Simulation summary

| compound | symmetry | theory | enthalpy of formation [eV/atom] | lab value |
|---|---|---|---|---|
| rhombohedral Li2SnTeO6 | R3 | r2SCAN meta-GGA | -1.73 | - |
| monoclinic SbF3 | P2_1/m | r2SCAN+D3 | -2.48 | SbF3 (orthorhombic, Ama2): formation enthalpy -915.5 kJ/mol (298 K) |